{"compound": "gas-phase dissociative electron attachment e⁻ + SH(NMe2) → SH + NMe2⁻", "method": "PBE0-D3(BJ)//ωB97X-D3(BJ)", "remark": "not checked against measurements", "thermochemical threshold Eth(0 K) [eV]": 2.04}